Calculated properties

A (1 1 0) slab of SrSi2 (space group #141) (6.1 Å thin film) was studied in vdW-DF-cx, where its electron work function equals 3.07 eV.
A (10-10) slab of Zr3Ru3VSi2 (space group #189) (17.2 Å thin film) was studied in GGA-PBE, where its electron work function equals 3.47 eV.
The (11-20) surface of Co2PdNi (space group R-3m) (3.8 Å film) was studied in GGA-PBEsol, where its electron work function equals 4.61 eV.
Within vdW-DF, the (010) surface of Ni2InSb (space group Pmn21) (6.1 Å film) is found to have an electron work function of 3.92 eV.
A (1 0 0) slab of Cu3Ti-type Cu3Sn (8.5 Å thin film) was studied in GGA-PBEsol, where its electron work function equals 4.70 eV.
Within GGA-PBEsol, a (1 1 0) slab of PtNi3Al4 (space group #123) (4.1 Å thin film) is found to have an electron work function of 4.90 eV.
Within WC, a (0 1 0) slab of marcasite FeTe2 (space group #58) (18.5 Å thin film) (remark: doubtful) is found to have an electron work function of 4.77 eV.
A (111) film of Ag3Zn (about 9 Å thick) was studied in GGA-PBE, where its electron work function equals 4.59 eV.